Compound	Theory	Remark	Mo-Cl bond length in the transition state (breaking bond) [Å]	Cl···H distance in the TS geometry (bond making) [Å]	Transition-state imaginary-mode wavenumber with immobile slab atoms, sign dropped [cm^-1]	net atomic Bader charges summed over the adsorbate in the transition state [e]	ZPE correction to the forward barrier [eV]
MoCl5_ads + H_ads → MoCl4_ads + HCl_ads on mixed Mo/Si-terminated tetragonal MoSi2(110)	rev-vdW-DF2	the saddle is only one stage's, and another may be higher; DFT didn't follow the whole path	3.84	1.35	62	-1.21	0.02